Relaxed structures from a DFT study of the etch step (*NH)Si(CH3)3 + HCl(g) → *NH2 + SiCl(CH3)3(g) (HCl breaking the last Si-N back bond) on α-cristobalite SiO2(101) with 4.9 single silanols per nm²

They can include metastable forms, forms that only their symmetry keeps from distorting, and reference structures, such as a clean host or a free molecule. Many lattices were held, and may come from another functional. Learned potentials proposed many of the starting structures, and made any amorphous part.

A slab (3 C, 1 Cl, 26 H, 1 N, 63 O and 33 Si atoms), relaxed in r2SCAN+rVV10 with the first 40 atoms held:
127
Lattice="12.8567 0 0 -2.0524 12.6918 0 0 0 27.5" pbc="T T F"
H 7.08 2.814 6
H 3.353 5.987 6
H -0.375 9.16 6
H 8.755 12.333 6
H 1.73 0.184 6.474
H 10.859 3.357 6.474
H 7.132 6.53 6.474
H 3.405 9.703 6.474
O 5.86 1.102 7.332
O 2.133 4.275 7.332
O 11.262 7.448 7.332
O 7.535 10.621 7.332
Si 6.589 2.542 7.355
Si 2.862 5.715 7.355
Si -0.866 8.888 7.355
Si 8.264 12.061 7.355
Si 2.254 0.295 7.843
O 9.267 0.518 7.773
Si 11.383 3.467 7.843
O 5.539 3.691 7.773
Si 7.656 6.64 7.843
O 1.812 6.864 7.773
Si 3.929 9.813 7.843
O 10.941 10.037 7.773
O 0 2.816 7.898
O 9.129 5.989 7.898
O 5.402 9.162 7.898
O 1.675 12.335 7.898
Si 5.232 0.017 8.345
O 2.383 1.84 8.29
Si 1.505 3.19 8.345
O 11.512 5.013 8.29
Si 10.634 6.363 8.345
O 7.785 8.186 8.29
Si 6.907 9.536 8.345
O 4.058 11.358 8.29
O 7.806 2.577 8.414
O 4.078 5.75 8.414
O 0.351 8.923 8.414
O 9.481 12.096 8.414
Si 9.105 1.719 8.852
O 10.408 2.675 8.865
Si 5.378 4.891 8.855
O 6.68 5.848 8.866
Si 1.651 8.066 8.854
O 2.955 9.02 8.866
Si 10.782 11.239 8.855
O -0.774 12.196 8.865
O 5.254 0.672 9.814
O 1.523 3.828 9.826
O 10.646 7.002 9.826
O 6.911 10.179 9.824
O 8.912 1.143 10.349
O 5.187 4.314 10.354
O 1.454 7.499 10.356
O 10.602 10.67 10.359
Si 4.571 0.425 11.247
O 0.027 2.191 11.24
O 1.735 11.696 11.218
Si 0.836 3.596 11.263
O 9.16 5.366 11.252
Si 9.961 6.775 11.265
O 5.459 8.52 11.254
Si 6.232 9.946 11.266
O 3.539 1.628 11.561
O -0.167 4.82 11.585
O 8.957 7.996 11.591
O 5.201 11.146 11.594
Si 9.362 1.367 11.889
Si 5.637 4.525 11.897
Si 1.914 7.717 11.896
Si 11.054 10.897 11.901
O 10.831 0.758 12.161
O 7.109 3.924 12.169
O 3.383 7.105 12.154
O -0.329 10.306 12.184
O 9.488 2.937 12.253
O 5.749 6.092 12.269
O 2.034 9.284 12.27
O -1.697 12.467 12.267
O 5.728 0.461 12.373
Si 12.376 1.15 12.384
O 1.988 3.597 12.402
Si 8.657 4.314 12.388
O 11.12 6.79 12.395
Si 4.932 7.478 12.387
O 7.4 9.981 12.387
Si 1.226 10.677 12.382
Si 3.314 2.726 12.733
Si -0.41 5.93 12.742
Si 8.72 9.117 12.741
O 8.299 0.593 12.829
O 4.577 3.733 12.833
O 0.853 6.936 12.839
O 9.994 10.11 12.839
Si 4.982 12.262 12.758
O -0.251 1.84 13.845
O 1.507 11.391 13.825
O 8.897 4.986 13.855
O 5.156 8.156 13.854
O 2.99 1.958 14.134
H 2.445 11.383 14.097
H 3.263 1.032 14.194
H 0.654 1.792 14.186
H 9.811 4.959 14.175
O -0.762 5.192 14.151
H 6.073 8.174 14.167
O 8.361 8.393 14.157
H 4.789 10.464 14.184
N 4.671 11.477 14.237
H -0.392 4.313 14.3
H 8.747 7.526 14.328
H 7.124 1.81 15.012
H 7.452 12.498 15.409
H 5.514 1.365 15.587
C 6.585 1.247 15.78
Si 5.044 12.149 15.817
H 7.172 10.923 16.157
C 6.865 11.974 16.17
H 6.797 1.726 16.742
H 2.966 11.322 16.874
H 4.266 10.124 17.033
C 4.036 11.194 17.069
H 7.135 12.388 17.146
H 4.254 11.554 18.08
H 2.407 10.639 18.913
Cl 1.599 10.818 19.892

A slab (17 H, 1 N, 63 O and 32 Si atoms), relaxed in r2SCAN+rVV10 with the first 40 atoms held:
113
Lattice="12.8567 0 0 -2.0524 12.6918 0 0 0 27.5" pbc="T T F"
H 7.08 2.814 6
H 3.353 5.987 6
H -0.375 9.16 6
H 8.755 12.333 6
H 1.73 0.184 6.474
H 10.859 3.357 6.474
H 7.132 6.53 6.474
H 3.405 9.703 6.474
O 5.86 1.102 7.332
O 2.133 4.275 7.332
O 11.262 7.448 7.332
O 7.535 10.621 7.332
Si 6.589 2.542 7.355
Si 2.862 5.715 7.355
Si -0.866 8.888 7.355
Si 8.264 12.061 7.355
Si 2.254 0.295 7.843
O 9.267 0.518 7.773
Si 11.383 3.467 7.843
O 5.539 3.691 7.773
Si 7.656 6.64 7.843
O 1.812 6.864 7.773
Si 3.929 9.813 7.843
O 10.941 10.037 7.773
O 0 2.816 7.898
O 9.129 5.989 7.898
O 5.402 9.162 7.898
O 1.675 12.335 7.898
Si 5.232 0.017 8.345
O 2.383 1.84 8.29
Si 1.505 3.19 8.345
O 11.512 5.013 8.29
Si 10.634 6.363 8.345
O 7.785 8.186 8.29
Si 6.907 9.536 8.345
O 4.058 11.358 8.29
O 7.806 2.577 8.414
O 4.078 5.75 8.414
O 0.351 8.923 8.414
O 9.481 12.096 8.414
Si 10.775 11.238 8.849
Si 9.108 1.72 8.852
O 10.409 2.677 8.863
Si 5.379 4.892 8.853
O 6.68 5.848 8.865
Si 1.65 8.067 8.855
O 2.955 9.02 8.868
O -0.773 12.187 8.868
O 5.261 0.625 9.839
O 1.54 3.832 9.824
O 10.675 7.015 9.818
O 6.91 10.173 9.827
O 5.188 4.309 10.349
O 10.528 10.661 10.338
O 8.937 1.154 10.354
O 1.448 7.508 10.36
O 0.129 2.124 11.23
O 9.193 5.348 11.195
Si 9.991 6.756 11.249
Si 4.625 0.387 11.301
Si 0.882 3.559 11.266
O 5.46 8.534 11.278
Si 6.252 9.949 11.283
O 1.747 11.679 11.295
O 3.611 1.608 11.619
O -0.16 4.746 11.605
O 8.973 7.96 11.586
O 5.251 11.166 11.627
Si 9.423 1.389 11.883
Si 5.673 4.528 11.88
Si 1.919 7.683 11.901
Si 11.043 10.834 11.86
O -0.346 10.179 12.003
O 10.89 0.765 12.139
O 7.148 3.921 12.122
O 3.395 7.078 12.123
O 9.554 2.959 12.244
O 5.784 6.097 12.243
Si 8.692 4.318 12.349
O 2.014 9.239 12.344
O -1.662 12.391 12.268
O 5.773 0.391 12.431
Si 12.446 1.099 12.373
O 2.042 3.592 12.393
O 11.145 6.748 12.384
Si 4.938 7.466 12.387
O 7.437 9.954 12.385
Si 1.167 10.614 12.362
Si -0.397 5.876 12.742
Si 8.738 9.069 12.744
O 8.363 0.648 12.842
Si 3.369 2.737 12.754
O 4.631 3.746 12.842
O 0.875 6.871 12.837
O 10.02 10.055 12.845
Si 5.085 12.275 12.816
O -0.164 1.789 13.832
O 8.914 5.032 13.802
O 1.289 11.357 13.811
O 5.112 8.098 13.875
H 0.752 1.763 14.15
H 9.819 4.986 14.146
O 3.02 2.025 14.178
O -0.756 5.156 14.161
H 8.675 7.407 14.242
H 6.022 8.195 14.189
O 8.395 8.327 14.153
H -0.402 4.27 14.307
N 4.991 11.561 14.339
H 3.461 1.186 14.358
H 4.658 10.613 14.438
H 1.223 10.814 14.6
H 5.675 11.789 15.043
